DFT results

r2SCAN+rVV10//rev-vdW-DF2 gives dissociation of adsorbed CHOH into adsorbed COH and an adsorbed H atom on Si-terminated MnP-type RhSi(011) (axes b < a < c) (remark: not checked against measurements) a reaction energy for separately adsorbed reactants and products of 0.76 eV.